Computed values

Compound	Space group	Functional	Mean distance d_avg of the 8 nearest atoms from the Nb site [Å]
TaNb5	P2/m, #10	LDA	2.813
W3NbS4Te4	Pm	r²SCAN+D3(BJ)	2.696
W7Nb	C2/m, #12	PBE	2.772